Formula	System	Method	Remark	Vertical defect level above the valence band edge of amorphous HfO2, charge state +2 to +1 [eV]	E(q = +1, geometry of q = +2) − E(q = +1, relaxed geometry) [eV]	Vertical defect level above the valence band edge of amorphous HfO2, charge state +1 to +2 [eV]	E(q = +2, geometry of q = +1) − E(q = +2, relaxed geometry) [eV]	ΔQ between the relaxed geometries of charge states +2 and +1 [amu^½ Å]
vacant O site near the boundary between non-crystalline HfO2 and non-crystalline Al2O3	within a-HfO2, 5.2 Å beyond interface 2, first shell of 4 Hf	DFT-HSE06	one site in one model; a metastable level; a lower structure may be missing; this method missed its lab check; includes rebonding	5.09	1.15	2.25	1.68	12.6